Within DFT-PBEsol, a two-dimensional crystal of Nb₄SSe₄Te₃ (uniaxial strain ε_xx = +1.6%, x ∥ shortest lattice vector) (remark: doubtful) is found to have a work function of 4.92 eV.
Within MS2, a sheet of NiO (-1% biaxial strain in its plane) is found to have a work function of 4.73 eV.
Within PBEsol+SOC, a two-dimensional crystal of WS₂ (tungsten disulphide) (biaxial in-plane strain ε = -1%) is found to have a work function of 5.63 eV.
Within HSE03, a two-dimensional crystal of Se₄VW (remark: doubtful: this k-mesh is coarse for a metal) is found to have a work function of 5.56 eV.
Within DFT-PBE, a two-dimensional crystal of TaS₂ (tantalum(IV) sulfide) (biaxial in-plane strain ε = +4%) is found to have a work function of 6.03 eV.
A two-dimensional crystal of Se₄TaZr (biaxial in-plane strain ε = +1.6%) was studied in DFT-PBE, where its work function equals 4.94 eV.
Within r²SCAN+rVV10, a two-dimensional crystal of MoNbSe₂Te₂ (biaxial in-plane strain ε = -3%) (remark: doubtful) is found to have a work function of 5.12 eV.
Within DFT (LDA), a two-dimensional crystal of GeSSe (uniaxially strained in-plane by +1.2%, normal to a shortest lattice vector) (remark: doubtful) is found to have a work function of 5.57 eV.
A two-dimensional crystal of NbS₂ (niobium disulphide) was studied in DFT-PBEsol, where its work function equals 5.30 eV.
A sheet of VSnS4 was studied in DFT-PBEsol, where its work function equals 5.94 eV.
A two-dimensional crystal of HfS₃SeSn (uniaxial strain ε_xx = +1%, x ∥ shortest lattice vector) was studied in DFT-PBEsol, where its work function equals 6.22 eV.
A two-dimensional crystal of WTe₂ (tungsten telluride) (uniaxially strained in-plane by +1%, normal to a shortest lattice vector) was studied in DFT-PBE, where its work function equals 4.28 eV.
A two-dimensional crystal of MoSSe (fixed GeSSe cell) was studied in DFT-HSE06 (remark: doubtful: this k-mesh is coarse for a metal), where its work function equals 5.44 eV.
Within rSCAN, a sheet of TiReS2Se2 (remark: doubtful) is found to have a work function of 5.92 eV.
Within DFT (LDA), a two-dimensional crystal of HfSSe₃Sn is found to have a work function of 6.23 eV.
A two-dimensional crystal of ZrTe₂ (zirconium ditelluride) was studied in revPBE, where its work function equals 4.63 eV.